DFT results

Compound & System & Method & Remark & C-C bond length (min) [Å] & Largest bond length d(C–C) [Å] & Shortest adsorbate–surface C–Mo distance [Å] & C-Mo bond length to surface (max) [Å] & z − z(top heavy atom of the adsorbate-free surface) [Å] \\
\hline
clean Mo(110) & C atom (in C10H9Ni; bonded to 2 C, and to 3 Mo of the surface) of reacted NiCp2 (split into C10H9Ni (on Mo) and H (on Mo)), 0.89 nm⁻² coverage & r²SCAN+rVV10 & other products may be lower & 1.43 & 1.53 & 2.20 & 2.39 & 1.7 \\